{"compound": "corundum (Al2O3)", "system": "La substituting for Al adjacent to a native O interstitial, charge +2, spin 1, about C1 symmetry, nucleus: Al with 5 O at 1.78 to 2.02 Å, 2.26 Å from the atom with the most spin", "method": "PBEsol on HSE06 geometries", "remark": "the isotropic part lacks core polarization", "a_iso(²⁷Al) [MHz]": -6.29, "b(²⁷Al) = (A_∥ − A_iso)/2 [MHz]": 0.33}
{"compound": "wurtzite AlN", "space_group": "P63mc", "system": "Zr on Al's site next to a vacancy of Al, charge -1, spin 1/2, about C1 symmetry, nucleus: Al with 4 N at 1.87 to 1.90 Å, 1.87 Å from the atom with the most spin", "method": "DD-PBE0 on HSE06 geometries", "remark": "the isotropic part lacks core polarization", "a_iso(²⁷Al) [MHz]": -29.4, "b(²⁷Al) = (A_∥ − A_iso)/2 [MHz]": 1.09}